an N vacancy near the interface of amorphous Al2O3 on amorphous Si3N4 (0.3 Å into the amorphous Si3N4 from interface 1, total charge +1, reaction: among the atoms of the N vacancy + H2, a step that breaks Si-Si, Al-O, Al-O and H-H and forms Si-H, Si-H, Al-O and Al-H) was studied in HISS (remark: one path at one site in one model; not checked against measurements), where its energy difference between final and initial states, E_f − E_i equals -0.67 eV.
an As• defect bonded to one each of Al, Ga and In near the Al2O3/In0.5Ga0.5As(001) (As-terminated) interface (1.0 Å into the In0.5Ga0.5As from interface 2, the lower As-terminated (001) face of In0.5Ga0.5As against Al2O3, total charge 0, reaction: As• + H2S → As-SH + H) was studied in r²SCAN (remark: one path at one site in one model; the released atom ends up bonded, not free; an end point may not be fully relaxed; the path dips below its start; the path dips below its end; not checked against measurements), where its energy difference between final and initial states, E_f − E_i equals 0.00 eV.
Within r²SCAN, a Si dangling bond (backed by three Si, a centre of the Pb family) near the interface of SiO2/Si0.75Ge0.25(110) interface with the Si0.75Ge0.25 strained to Si (0.7 Å into the Si0.75Ge0.25 from interface 2, total charge 0, reaction: Si-H + H2O → Si-OH + H2) (remark: one path at one site in one model; the bonds that change differ from those named; the reactants have a lower arrangement; the products have a lower arrangement; not checked against measurements) is found to have an energy difference between final and initial states, E_f − E_i of 0.26 eV.
Within HSE, an O dangling bond with one Si back-bond near the SiO2/Si0.5Ge0.5(001) interface, with the Si0.5Ge0.5 strained to Si (5.3 Å into the amorphous SiO2 from interface 1, total charge 0, reaction: O-H + H′2 → O-H′ + HH′) (remark: one path at one site in one model; the reactants have a lower arrangement; the products have a lower arrangement; this method missed its lab check) is found to have an energy difference between final and initial states, E_f − E_i of -0.09 eV.